Calculated properties

Crystal & Case & Functional & Remark & Result \\
\hline
parallel bilayer of GaSe-type AlS in AbbA BccB stacking & bottom-up stacking notation, uppercase anions & rev-vdW-DF2 & not checked against measurements & van der Waals gap (distance between facing atomic planes) 3.171 angstrom; potential step (top vacuum minus bottom vacuum) 9.2 mV; interlayer C-mode frequency (rigid-layer approximation) 20.3 1/cm; layer-breathing phonon frequency with the layers treated as rigid 40.7 1/cm; atom-averaged electrostatic potential of the upper layer minus that of the lower layer 8.2 mV \\
AlSe/HfSe$_{2}$ bilayer with AlSe in the GaSe structure on top, parallel, AbC AbbA stacking & stacking order: bottom → top, anions: uppercase, in-plane lattices: strained to match & DFT-LDA & not checked against measurements & van der Waals gap (distance between facing atomic planes) 2.976 angstrom; potential step (top vacuum minus bottom vacuum) 149.6 mV; interlayer C-mode frequency (rigid-layer approximation) 17.2 1/cm; layer-breathing phonon frequency with the layers treated as rigid 30.7 1/cm \\
monolayer boron phosphide on a polar monolayer of α-In2Se3-type Ga2S3 & 2×2 on √3×√3 cells, rotated by 30°, the polar layer strained to fit, the polar layer's dipole away from boron phosphide, which lies on its sixfold side & optB86b-vdW & not checked against measurements; rough, as the gap is nearly or fully closed & van der Waals gap (distance between facing atomic planes) 3.520 angstrom; ΔV (vacuum above minus vacuum below) -1.052 V \\
two-layer stack of CdI$_{2}$-type ZnBr$_{2}$ atop SnSe$_{2}$ in antiparallel AbC AcB order & stacking order: bottom → top, anions: uppercase, in-plane lattices: strained to match & r2SCAN+rVV10 & not checked against measurements & van der Waals gap (distance between facing atomic planes) 3.265 angstrom; potential step (top vacuum minus bottom vacuum) 99.9 mV; layer-breathing phonon frequency with the layers treated as rigid 26.8 1/cm; net number of electrons transferred per unit area from the lower layer to the upper layer -2.81 ×10¹² cm⁻² \\
bilayer of MoSiGeN4 (N-Ge-N-Mo-N-Si-N from the bottom) on WSi2N4 in AbBcBbA BaAcAaB stacking & stacking order: bottom → top, anions: uppercase, in-plane lattices: strained to match & r2SCAN+rVV10 & not checked against measurements & van der Waals gap (distance between facing atomic planes) 2.841 angstrom; potential step (top vacuum minus bottom vacuum) 636.4 mV; interlayer C-mode frequency (rigid-layer approximation) 21.9 1/cm; layer-breathing phonon frequency with the layers treated as rigid 31.9 1/cm; net number of electrons transferred per unit area from the lower layer to the upper layer -1.37 ×10¹² cm⁻² \\
3R-like WSi$_{2}$N$_{4}$ homobilayer with the stacking sequence AbBcBbA BcCaCcB & compressive normal stress of 8 GPa across the layers, letters run bottom to top, capital letters denote anions & r2SCAN+rVV10 & not checked against measurements & van der Waals gap (distance between facing atomic planes) 2.600 angstrom; potential step (top vacuum minus bottom vacuum) 339.4 mV; interlayer C-mode frequency (rigid-layer approximation) 26.9 1/cm; layer-breathing phonon frequency with the layers treated as rigid 53.2 1/cm; atom-averaged electrostatic potential of the upper layer minus that of the lower layer 330.9 mV; net number of electrons transferred per unit area from the lower layer to the upper layer -8.13 ×10¹² cm⁻² \\
AbC AcB-stacked antiparallel heterobilayer of MgBr$_{2}$ on SnSe$_{2}$ & stacking order: bottom → top, anions: uppercase, in-plane lattices: strained to match & r2SCAN+rVV10 & not checked against measurements & van der Waals gap (distance between facing atomic planes) 3.290 angstrom; potential step (top vacuum minus bottom vacuum) 117.2 mV; interlayer C-mode frequency (rigid-layer approximation) 13.9 1/cm; layer-breathing phonon frequency with the layers treated as rigid 28.2 1/cm; net number of electrons transferred per unit area from the lower layer to the upper layer -3.11 ×10¹² cm⁻² \\